Simulation summary

| compound | system | theory | remark | shortest nickel-aluminum distance [Å] | shortest nickel-copper distance [Å] | grain boundary expansion relative to the clean boundary, measured along the boundary normal [Å] |
|---|---|---|---|---|---|---|
| Ni substituting for Cu at the (112)[1-10] symmetric tilt grain boundary in θ-CuAl2 | 1.21 solute atoms per nm² | r2SCAN | may include another fault beside the boundary; a lower structure may exist | 2.40 | 2.54 | -0.02 |